Computed values

We ran ωB97X-D3(BJ) on the gas-phase protolysis Ir(acac)(cod) + (CH3)3CNH2 → Ir((CH3)3CNH)(cod) + Hacac (Hacac: acetylacetone (enol), acac: acetylacetonate, cod: 1,5-cyclooctadiene) and found that its R_Ir–O (reacting bond in reactant 1) is 2.06 angstrom, its MBO of the reacting Ir–O bond in reactant 1 is 0.87, its Hirshfeld charge of Ir in the first reactant is 0.20 e, its second reactant's reacting H–N bond length is 1.02 angstrom and its Mayer bond index for the H-N bond that reacts in the second reactant is 0.99.